1. BaPbMnS3 (space group Cmcm): r²SCAN+rVV10 Mn–S nearest-neighbor distance 2.38 Å, Pb–S nearest-neighbor distance 2.92 Å, Ba–S nearest-neighbor distance 3.20 Å